Computed values

We ran M06-SX on InScN₂ in #129 and found that its theoretical band gap is 1.86 eV.
When AlBNP in #26 (biaxial ε_∥ = +3%, (001) plane) is calculated with r²SCAN+rVV10, the theoretical band gap is 0.66 eV.
When W₄GeSi₇ in #25 is calculated with r2SCAN, the theoretical band gap is 0.00 eV.
We ran HSE06 on D022 Pd₃Ta (+1.2% [100] uniaxial strain) and found that its theoretical band gap is 0.00 eV.